Calculated properties

Within HSE06, the As_N-N_i associate in wurtzite GaN [P63mc, No. 186] (remark: As_N–N_i(+3) has rearranged away from the named sites) is found to have a net spin moment at charge +3 of 0 μB.